PtPdSi (F-43m), +1.5% uniaxial strain along [001]
functional: PET-MAD-S 1.6 (machine-learned potential)
remark: without LO-TO splitting
top zone-centre optical mode: 312 1/cm